{"compound": "iron monosilicide", "space_group": "Pm-3m, No. 221", "method": "DFT-HSE06", "remark": "doubtful: it includes the strain energy of another functional's geometry", "E_f [eV atom⁻¹]": 0.0, "observed": "FeSi (FeSi type, P213): formation enthalpy = -19.2 kcal/mol"}
{"compound": "Mg5Zr4", "space_group": "I4/mmm, No. 139", "method": "AM05", "remark": "doubtful: it includes the strain energy of another functional's geometry", "E_f [eV atom⁻¹]": 0.0}
{"compound": "Ca4BiTe2Br", "space_group": "Cmme, No. 67", "method": "vdW-DF-cx", "remark": "doubtful: it includes the strain energy of another functional's geometry", "E_f [eV atom⁻¹]": -1.6}
{"compound": "Ag2Zn5Al", "space_group": "I4/mmm, No. 139", "system": "started as I4mm", "method": "DFT-PBEsol", "E_f [eV atom⁻¹]": 0.0}
{"compound": "VCuGa2", "space_group": "P4/mmm, No. 123", "method": "PET-OMat-S (machine-learned potential)", "E_f [eV atom⁻¹]": -0.2}
{"compound": "BaCa3Mg4Bi4H4", "space_group": "I4mm", "method": "DFT-PBEsol", "E_f [eV atom⁻¹]": -0.6}
{"compound": "Nb5Ag3", "space_group": "Cmm2, No. 35", "method": "rMS-RPBEl", "remark": "doubtful: it includes the strain energy of another functional's geometry", "E_f [eV atom⁻¹]": 0.1}
{"compound": "Ga4BP5", "space_group": "R3m, No. 160", "method": "DFT-r2SCAN", "E_f [eV atom⁻¹]": -0.4}
{"compound": "K2TiN2", "space_group": "P-3m1, No. 164", "method": "WC", "remark": "doubtful: it includes the strain energy of another functional's geometry", "E_f [eV atom⁻¹]": -0.5}
{"compound": "CaGa2Sb", "space_group": "P4/mmm, No. 123", "method": "DFT-HSE06", "E_f [eV atom⁻¹]": -0.4}
{"compound": "ZrCo2Sb2", "space_group": "P-3m1, No. 164", "method": "DFT-PBEsol", "E_f [eV atom⁻¹]": -0.3}
{"compound": "YPd2Sn2", "space_group": "I4/mmm", "method": "DFT-PBEsol", "E_f [eV atom⁻¹]": -0.7}
{"compound": "Ta4AuC2Bi", "space_group": "P-6m2, No. 187", "method": "DFT-PBEsol", "E_f [eV atom⁻¹]": -0.3}
{"compound": "plutonium disilicide", "space_group": "Cmmm, No. 65", "method": "MS1", "remark": "doubtful: it includes the strain energy of another functional's geometry", "E_f [eV atom⁻¹]": -0.4}
{"compound": "CaCe3Se4", "space_group": "Cmmm, No. 65", "method": "DFT-r2SCAN", "remark": "doubtful", "E_f [eV atom⁻¹]": -2.2}
{"compound": "Hf4Ru3Co", "space_group": "Pmmm, No. 47", "method": "DFT-r2SCAN", "remark": "doubtful: it includes the strain energy of another functional's geometry", "E_f [eV atom⁻¹]": -0.8}